ScIn(BO3)2 (R-3) / r2SCAN shifted to the HSE06 gap / lowest photon energy with direct absorption coefficient α_dir ≥ 1 μm⁻¹: 6.31 eV / calculated absorption edge offset above Eg: 0.33 eV / lowest photon energy with direct absorption coefficient α_dir ≥ 10 μm⁻¹: 6.45 eV / coefficient of direct absorption for 589 nm light: 0.00 per μm / η_max of an ideal 0.5 μm thick solar cell (direct transitions only): 0.0 %
UO2Cl2·H2O (P2_1/m) / r2SCAN shifted to the HSE06 gap+SOC / lowest photon energy with direct absorption coefficient α_dir ≥ 1 μm⁻¹: 3.90 eV / calculated absorption edge offset above Eg: 0.10 eV / lowest photon energy with direct absorption coefficient α_dir ≥ 10 μm⁻¹: 4.25 eV / coefficient of direct absorption for 589 nm light: 0.00 per μm / η_max of an ideal 0.5 μm thick solar cell (direct transitions only): 0.1 %
FeAmO3 (Pnma) / r2SCAN+U shifted to the HSE06 gap / lowest photon energy with direct absorption coefficient α_dir ≥ 1 μm⁻¹: 2.92 eV / calculated absorption edge offset above Eg: 0.16 eV / lowest photon energy with direct absorption coefficient α_dir ≥ 10 μm⁻¹: 3.09 eV / coefficient of direct absorption for 589 nm light: 0.00 per μm / η_max of an ideal 0.5 μm thick solar cell (direct transitions only): 5.4 %
CsZnMnF6 (Imma) / r2SCAN+U shifted to the HSE06 gap / lowest photon energy with direct absorption coefficient α_dir ≥ 1 μm⁻¹: 3.68 eV / calculated absorption edge offset above Eg: 0.10 eV / lowest photon energy with direct absorption coefficient α_dir ≥ 10 μm⁻¹: 4.93 eV / coefficient of direct absorption for 589 nm light: 0.00 per μm / η_max of an ideal 0.5 μm thick solar cell (direct transitions only): 0.5 %